Computed values

Within B3LYP-D4/C-PCM with no outer waters, [TiCl(OH)2(H2O)3] in aqueous solution (geometry: octahedral, multiplicity: 2) is found to have an O-H bond distance (most positive H) of 0.971 angstrom, a zero-point energy (ZPE) of 259.7 kJ mol⁻¹ and a coordination number of the Ti center of 6.
Within rev-vdW-DF2, the band of the Ga-O stretch of O bonded to Ga and Si (one mode per cell) at the reacting site before the step O-SiH2(NHtBu)* + H2O → O-SiH2(OH)* + tBuNH2 (earlier: SiH2(NHtBu)2 binds at O-H and loses NHtBu as tBuNH2) on amorphous InGaZnO4 with 6.9 OH per nm² (1.2 nm² cell) (remark: such values missed their lab check in r2SCAN+rVV10; one small patch, and a learned potential made the glass) is found to have a band position (harmonic approximation) of 516 cm-1.
The band of the Si-O stretch of OH bonded to Si (mixed with the bend of OH bonded to Si; motion of the slab's own bonds; the lower in wavenumber of 2 such; one mode per cell) at the reacting site before the step O-HfCl3* + Me2NNH2 → O-HfCl2(NHNMe2)* + HCl (earlier: HfCl4 binds at O-H and loses Cl as HCl) on α-cristobalite SiO2(101) with 4.9 single silanols per nm² (1.6 nm² cell) was studied in DFT-PBEsol, where its d_avg of the bonds involved in the stretching mode equals 1.640 angstrom.
Within DFT-r2SCAN, Ti on Si's site next to interstitial H in β-Si3N4 (P63/m) (in its lowest form at each charge) (remark: not checked against measurements) is found to have a P_min (q = +1, EF at VBM), lowest principal value of the elastic dipole tensor Pij (P > 0 for expansion) of 11.4 eV, an intermediate principal value of the elastic dipole tensor (positive = expansive) for charge state +1, Fermi level at the VBM of 14.7 eV and a largest principal value of the elastic dipole tensor in charge state +1 with the Fermi level at the VBM (positive for lattice expansion) of 16.5 eV.
Within PBEsol + non-self-consistent spin-orbit coupling on rescaled r²SCAN geometries, a suspended (100)-oriented film, 1.73 nm in thickness, of tetragonal NbAs (I41md) (10-layer slab at 300 K, current in the [010] direction) (remark: not checked against measurements; functionals differ widely on its moments; very sensitive to the Fermi level) is found to have a ballistic-limit G/W (chemical potential shift Δμ = -0.2 eV) of 7.04 G₀/nm, a ballistic-limit G/W (chemical potential shift Δμ = -0.1 eV) of 6.00 G₀/nm, a ballistic-limit G/W (chemical potential shift Δμ = +0.1 eV) of 4.01 G₀/nm and a ballistic-limit G/W (chemical potential shift Δμ = +0.2 eV) of 4.07 G₀/nm.
Within ωB97M-V//r²SCAN+rVV10, the reaction NH3(g) + CH3* → NH2* + CH4(g) (exchange with a surface group; the molecule's H atom bonds to the surface group's C atom, and the rest of the molecule stays on the surface) at a surface Ga atom on otherwise clean GaN(10-10), strained by +1.5% in its plane (a neighbouring N bears H, 1.35 nm² cell) (remark: not checked against measurements; includes a rearrangement after desorption) is found to have an E_des of the gaseous product of -0.08 eV.
Within RPBE//rev-vdW-DF2, the splitting of surface-bound AlCl3 into adsorbed AlCl2 and one chlorine adatom on the aluminum-terminated (100) face of RuAl precovered with 13.0 fluorine atoms per square nanometer (slab area 1.07 × 10⁻¹⁴ cm² per cell) (remark: the surface itself rearranges; the layer rearranges into a higher form than its reference, and a lower one may exist; the barrier may be too high, as the path starts above the reactants' lowest state; the saddle has no imaginary mode on a rigid slab) is found to have an activation energy (Ea) relative to the adsorbed reactant state of 0.62 eV.
La substituting for Hf adjacent to an O vacancy defect in ferroelectric orthorhombic HfO2 (ground-state structure at each charge state q) was studied in DD-r²SCAN (remark: not checked against measurements), where its trap level Et − Ev (−1/0) equals 5.11 eV, its ∂(ε(0/-1) − E_VBM)/∂P equals 8 meV/GPa and its pressure coefficient of the (0/-1) transition level relative to the conduction band, as depth below the CBM equals 3 meV/GPa.
Within r²SCAN+rVV10, a free-standing (111) film of 6 cation layers cut from monoclinic (P21/c) ZrO2 (bare, doped with 2 Gd for Zr and 1 O vacancy per 49 Å² cell, dopants in the second cation layer) (remark: not checked against measurements) is found to have a dopant solution energy (bixbyite Gd2O3 consumed, monoclinic ZrO2 formed) of 0.061 eV per Gd and a change in E_vac(dopant side) − E_vac(far side) due to doping of -0.73 eV.
N on O's site next to a vacancy of O in alpha-SnO (P4/nmm) (charge -1, C1 but nearly C2 symmetry, local vibrational mode: the only one) was studied in HSE06 at r²SCAN's lattice (remark: its lab check passed, but had no case like this; may lie within the host's longitudinal optical band), where its harmonic wavenumber ν̃ equals 564 cm-1.
Within ωB97M(2) with measured sublimation enthalpies and rev-vdW-DF2's formation energy of the solid, the reaction Mo(PF3)6(g) + 4 Si2Cl6(g) → MoSi2(s) + 6 SiCl4(g) + 6 PF3(g) (remark: the same calculation in ωB97M-V missed its lab check) is found to have a ΔH_rxn(298 K) of 0.68 eV.
Within DFT-PBEsol, antisite disorder in CaSi (Cmcm) (long-range order parameter 0.75, where 1 is ordered and 0 random) (remark: the lattice partly rebuilt itself on relaxing; a cell changed shape, which a film might not allow) is found to have a typical dNN(Ca–Ca) of 3.46 angstrom, a typical dNN(Ca→Si) of 2.94 angstrom and a typical dNN(Si–Si) of 2.42 angstrom.
Within rev-vdW-DF2, Al(N(CH3)2)Cl* on Al-terminated NiAl(100) (remark: this method missed its lab check) is found to have a formation energy relative to Al(s), CH4(g), NH3(g), HCl(g) and H2(g) of -1.73 eV.
a Pca2_1 Hf0.5Zr0.5O2(001) ferroelectric capacitor with Ni(001) electrodes under short-circuit boundary conditions (tFE = 8 cation layers, ordered alloy, Ni (FCC) strained to match the FE, single domain, abrupt metal/FE interfaces, P = 0 for cubic fluorite) was studied in r²SCAN+rVV10 (remark: not checked against measurements), where its electric field in the film perpendicular to the interfaces (positive in the polarisation direction) equals 2.5 MV/cm.
Within DFT-r2SCAN, an O atom (bonded to 3 Ga; 3.22 Å from the defect) at an O vacancy holding one H (charge -1; as H on metal; the missing O was bonded to 2 Ga and 1 Zn; nearest metals Ga at 1.4 Å, Ga at 1.8 Å, Zn at 2.8 Å, Ga at 3.2 Å and Ga at 3.3 Å) in amorphous oxide of Ga and Zn in the atomic ratio 5:1 (remark: not checked against measurements; a learned potential made the glass; metals trap two of the electrons; without the cell's charged background, about 0.2 eV higher per unit of positive charge; with the core hole its sign may differ) is found to have an initial-state O 1s core-level shift (CLS) from the mean O binding energy in the defect-free film of -0.23 eV and an O 1s binding energy shift in the initial-state approximation, relative to the same atom without the defect of -0.03 eV.
a single Pt adatom on V(110) was studied in DFT-PBEsol (remark: the same calculation in r2SCAN+rVV10 missed its lab check on barriers), where its ΔE_hop, easy direction equals 0.456 eV.
H diffusion along the coincidence interface of Rh(111) with Ta-terminated WC-type TaN(0001) (surface cell ratio 16:13, misorientation 13.9°, ε1 = 1.5% and ε2 = 1.5% in TaN) was studied in DFT-PBEsol (remark: the same calculation in r2SCAN missed its lab check; an idealized interface), where its activation energy for diffusion along [-101] (including any defect formation energy) equals 0.64 eV, its activation energy for diffusion along [1-21] (including any defect formation energy) equals 0.64 eV, its change in diffusion activation energy from bulk to boundary (direction of lowest activation energy) equals 0.15 eV and its Qgb,min − Q_bulk + E_seg equals -0.19 eV.
Mg at the Al site of the Σ11 (113) symmetric tilt grain boundary about [1-10] in L1₂ Al3Sc (solute coverage of 0.9 nm⁻²) was studied in DFT-PBEsol (remark: not checked against measurements), where its minimum E_seg with respect to an equivalent bulk Al3Sc site (negative if bound) equals -0.14 eV.
Within r²SCAN+rVV10, freestanding 2H-WSe2 (monolayer, 4% biaxial tensile strain) with one adsorbed Au atom is found to have a stable charge state at midgap Fermi level of 0.00 e.
P migration by the interstitial mechanism in Si2N2O (Cmc21) (path: the lowest for long-range travel along one line, charge +1) was studied in DFT-HSE06 (remark: not checked against measurements), where its barrier height for migration equals 0.97 eV, its migration volume (positive if pressure raises the barrier) equals -1.4 Å³, its strain derivative of the migration barrier for biaxial strain in the (001) plane (tensile positive) equals 16 meV/% and its strain sensitivity of the diffusion (migration) barrier, ∂Em/∂ε, uniaxial stress along [100], tension positive equals 21 meV/%.
Within DFT-r2SCAN, an Ni atom dissolved interstitially in amorphous Ta2O5 (q = 0, average of the lowest-energy sites of the cells) (remark: not checked against measurements; a learned potential made the glass) is found to have a solution energy referenced to bulk Ni of 1.49 eV and an E_sol vs. isolated Ni atom of -3.10 eV.
Within HSE06 on r²SCAN+rVV10 geometries, calcium and tantalum co-doped Hf0.5Zr0.5O2, monoclinic P21/c polymorph, 6.25% and 12.5% of cation sites respectively (0 GPa, Hf13Zr13Ta4Ca2O64 quasirandom supercell, single configuration) (remark: not checked against measurements) is found to have an energy relative to the polar o-phase (Pca2_1) of -77.7 meV per formula unit.
SiI2 adsorbed on silicon-terminated TaSi2(10-12) after deposition of 15.7 at./nm² of silicon (slab area 1.53 × 10⁻¹⁴ cm² per cell) was studied in rev-vdW-DF2 (remark: this method missed its lab check on clean surfaces; the surface itself rearranges; the layer rearranges into a lower form than its reference; the layer is metastable), where its surface binding energy of the adsorbate, Eb (negative if bound) equals -2.46 eV.
Within HSE06 on r²SCAN+rVV10 geometries, polar o-Hf0.5Zr0.5O2 with 6.25% of the cations replaced by Lu and 1.56% of the O sites left vacant as compensation (ε = -2% (biaxial), (111) film, Hf15Zr15Lu2O63 SQS supercell, uniform P reversal along the tetragonal-mediated path) (remark: not checked against measurements) is found to have a polarization switching barrier of 35.9 meV per formula unit.
P substituting for Si adjacent to a C vacancy defect in 4H-SiC (4H polytype, charge +2, C3v symmetry, local vibrational mode: the only one, mostly of atoms other than the defect's P, in a phonon gap) was studied in PBEsol at r²SCAN's lattice (remark: its lab check passed, but had no case like this), where its harmonic wavenumber ν̃ equals 707 cm-1.
Within DFT-HSE06, an O vacancy in amorphous In-Si-Zn oxide (In:Si:Zn = 3:1:2) (mean over 3 sites with 2 In + 1 Si around the O site) (remark: a learned potential made the glass; probably too shallow; leaves out levels buried in the valence band; some of its traps are shallow in r2SCAN, and may ionise in a larger cell) is found to have an occupied KS defect level relative to the CBM, charge state 0 of -1.37 eV.
The band of the skeletal bend at W bonded to five F and three Ru (mixed with the Ru-F stretch of F bonded to Ru and W; the higher in wavenumber of 2 such; one mode per cell) at the reacting site before the step WF5* → WF4* + F* (earlier: WF6 dissociates at its bond to F) on adsorbate-free Ru(0001) (computational cell 1.0 nm² in area) was studied in rev-vdW-DF2 (remark: such values missed their lab check in r2SCAN+rVV10), where its band position (harmonic approximation) equals 345 cm-1.
the rupture of the Si–N linkage of Si(NH2)2F–NHSiH3 (a molecular model of silicon nitride) by H3PO4 and H3O⁺ acting together in water (associative route in 1 M pre-associated etchant with 3 extra explicit solvent waters) was studied in r²SCAN-D4/SMD//B3LYP-D4 (remark: this method missed its lab check; in ωB97M-V/SMD it lies below a neighboring minimum, so is no barrier from that side), where its ΔG_TS1 relative to the sum of the isolated reactants (Si–O bond making, T = 25 °C) equals -8.4 kJ mol⁻¹.
diffusion of the pair of substitutional Al and a vacancy on Co sites along the Σ11 (113)[1-10] symmetric tilt grain boundary in fluorite CoSi2 was studied in DFT-PBEsol (remark: not checked against measurements; the defect's lowest form includes an antisite, and might come apart; a path might leave an antisite behind; may depend on the cell's width; a lower path may exist), where its [1-10] migration barrier equals 3.47 eV, its [33-2] migration barrier equals 3.47 eV, its lowest-direction migration energy relative to bulk equals 0.87 eV and its migration barrier in the easiest direction minus the bulk's, plus the segregation energy equals -0.92 eV.
a bilayer of BiTeI (Te-Bi-I from the bottom) in AbC AcB stacking (anion positions in capital letters, lowest atomic plane first) was studied in rev-vdW-DF2 (remark: not checked against measurements; sensitive to the choice of valence shells), where its interlayer separation measured between the facing planes of atoms equals 3.226 angstrom.
Au/1T-PtSe2 monolayer (single adatom) was studied in r²SCAN+rVV10 (remark: this method missed its lab check on metal adatoms; may depend on the cell and k-mesh), where its Ead, free-atom reference (negative for exothermic adsorption) equals -1.552 eV.
A Si atom (bonded to 4 Si at 2.34 to 2.62 Å; 0.6 Å from the defect's centre; 4.2 Å into the Si from the interface) at a Si vacancy (charge 0; 4.6 Å into the Si from the interface) in a stack of HfO2 on (001)-oriented Si was studied in DFT-HSE06 (remark: one small model of the interface; atoms move off their sites; the defect has rebonded away from its first site), where its q_IAO(Si) in the ground state equals 0.02 e.